Calculated properties

crystal	symmetry	expt.	theory	result
brownmillerite Ba2In2O5	-	-	r²SCAN	ρ_calc 6.33 g/cc; E_compound − E_competing phases 2 meV/atom; cohesive energy (E_coh) 4.87 eV per atom
Cd(NH2)I	Pnma, #62	-	r²SCAN+D4	ρ_calc 4.20 g/cc; E_compound − E_competing phases 21 meV/atom
Ti2As3Se	P4mm, #99	-	r²SCAN	ρ_calc 6.37 g/cc; E_compound − E_competing phases 114 meV/atom; cohesive energy (E_coh) 4.16 eV per atom; density of states at the Fermi level 0.29 per eV per atom
YHS	P-6m2	-	r²SCAN	ρ_calc 4.45 g/cc; E_compound − E_competing phases -81 meV/atom; cohesive energy (E_coh) 4.91 eV per atom
YGa	Cmcm, #63	-	r²SCAN	ρ_calc 5.51 g/cc; E_compound − E_competing phases -35 meV/atom; cohesive energy (E_coh) 4.25 eV per atom; density of states at the Fermi level 0.53 per eV per atom
Th7Ni3	P6_3mc, #186	-	r²SCAN	ρ_calc 11.54 g/cc; E_compound − E_competing phases -3 meV/atom; cohesive energy (E_coh) 5.81 eV per atom; density of states at the Fermi level 1.08 per eV per atom
CsRh2As2	I4/mmm, #139	-	rev-vdW-DF2	ρ_calc 6.87 g/cc; E_compound − E_competing phases -127 meV/atom; density of states at the Fermi level 0.30 per eV per atom
Mn(BF4)F	C2/c	-	r²SCAN+U	ρ_calc 2.91 g/cc; E_compound − E_competing phases 15 meV/atom
AgHg2AlTe4	I-42m, #121	-	r²SCAN+rVV10	ρ_calc 6.69 g/cc; E_compound − E_competing phases 2 meV/atom; cohesive energy (E_coh) 2.56 eV per atom
CaTh2Bi3	Immm, #71	-	r²SCAN+rVV10	ρ_calc 9.27 g/cc; E_compound − E_competing phases 1 meV/atom; cohesive energy (E_coh) 4.66 eV per atom; density of states at the Fermi level 0.42 per eV per atom
AgMgVO4	Pnma	-	r²SCAN	ρ_calc 4.90 g/cc; E_compound − E_competing phases 11 meV/atom; cohesive energy (E_coh) 5.17 eV per atom
gamma-In2Se3	-	In2Se3 (phase not stated): density = 5.67 g/cm³ (300 K), cohesive energy = 3.05 eV per atom (heats of formation)	r²SCAN	ρ_calc 5.18 g/cc; E_compound − E_competing phases -24 meV/atom; cohesive energy (E_coh) 3.17 eV per atom
PbGeO3	R-3, #148	PbGeO3 (phase not stated): density = 6.54 g/cm³ (single crystal)	r²SCAN+rVV10	ρ_calc 7.25 g/cc; E_compound − E_competing phases -16 meV/atom; cohesive energy (E_coh) 4.83 eV per atom
YTeSe	Cmcm, #63	-	r²SCAN+rVV10	ρ_calc 5.34 g/cc; E_compound − E_competing phases 75 meV/atom; cohesive energy (E_coh) 4.81 eV per atom; density of states at the Fermi level 0.08 per eV per atom
BaRhIn4	Pmma, #51	-	r²SCAN	ρ_calc 7.56 g/cc; E_compound − E_competing phases 17 meV/atom; cohesive energy (E_coh) 3.39 eV per atom; density of states at the Fermi level 0.29 per eV per atom
La2Sn2O7	P-1, #2	-	r²SCAN	ρ_calc 6.41 g/cc; E_compound − E_competing phases 178 meV/atom; cohesive energy (E_coh) 5.75 eV per atom
TiTa3B8	P6/mmm, #191	-	r²SCAN	ρ_calc 10.46 g/cc; E_compound − E_competing phases 39 meV/atom; cohesive energy (E_coh) 7.31 eV per atom; density of states at the Fermi level 0.25 per eV per atom
Hf5Sn2	Ibam, #72	-	r²SCAN+rVV10	ρ_calc 12.27 g/cc; E_compound − E_competing phases 87 meV/atom; cohesive energy (E_coh) 6.04 eV per atom; density of states at the Fermi level 0.76 per eV per atom
Ag2MgGeS4	I-4, #82	-	r²SCAN	ρ_calc 4.10 g/cc; E_compound − E_competing phases 2 meV/atom; cohesive energy (E_coh) 3.53 eV per atom
Cu2Sb-type MnAlGe	-	density = 5.65 g/cm³ (tetragonal)	r²SCAN+rVV10	ρ_calc 5.82 g/cc; E_compound − E_competing phases 0 meV/atom; cohesive energy (E_coh) 3.97 eV per atom; density of states at the Fermi level 0.30 per eV per atom
V8Be	I4/mmm, #139	-	r²SCAN	ρ_calc 5.99 g/cc; cohesive energy (E_coh) 4.58 eV per atom; density of states at the Fermi level 1.09 per eV per atom
In3Se2	R-3m	-	r²SCAN	ρ_calc 5.86 g/cc; E_compound − E_competing phases 145 meV/atom; cohesive energy (E_coh) 2.85 eV per atom; density of states at the Fermi level 0.31 per eV per atom
YC	C2/m	-	rev-vdW-DF2	ρ_calc 4.70 g/cc; E_compound − E_competing phases 89 meV/atom; density of states at the Fermi level 0.66 per eV per atom
MgMo2O7	Pa-3	-	r²SCAN+U	ρ_calc 3.05 g/cc; E_compound − E_competing phases 19 meV/atom
Li5VSi2O8	P2_1, #4	-	r²SCAN+U	ρ_calc 2.73 g/cc; E_compound − E_competing phases 64 meV/atom
NbNi2B2	C2/m, #12	-	r²SCAN	ρ_calc 7.72 g/cc; E_compound − E_competing phases 158 meV/atom; cohesive energy (E_coh) 6.03 eV per atom; density of states at the Fermi level 0.50 per eV per atom
Sr2N	R-3m	density = 3.547 g/cm³ (X-ray)	r²SCAN+rVV10	ρ_calc 3.57 g/cc; E_compound − E_competing phases -94 meV/atom; cohesive energy (E_coh) 3.62 eV per atom; density of states at the Fermi level 0.29 per eV per atom
InVO4-I	-	InVO4 (phase not stated): density = 4.61 g/cm³ (crystalline phase)	r²SCAN	ρ_calc 4.60 g/cc; E_compound − E_competing phases 24 meV/atom; cohesive energy (E_coh) 5.33 eV per atom
ScGaO3	P6_3cm, #185	-	r²SCAN	ρ_calc 4.97 g/cc; E_compound − E_competing phases -1 meV/atom; cohesive energy (E_coh) 6.05 eV per atom
Sc3Co2In4	P-6	-	r²SCAN+rVV10	ρ_calc 6.96 g/cc; E_compound − E_competing phases 10 meV/atom; cohesive energy (E_coh) 4.10 eV per atom; density of states at the Fermi level 0.42 per eV per atom
ordered Ga0.5Al0.5Bi	R3m, #160	-	HSE06+D3	ρ_calc 7.00 g/cc; E_compound − E_competing phases 56 meV/atom
AcHgTl	P6_3/mmc, #194	-	r²SCAN+rVV10	ρ_calc 11.57 g/cc; E_compound − E_competing phases 8 meV/atom; cohesive energy (E_coh) 2.84 eV per atom; density of states at the Fermi level 0.59 per eV per atom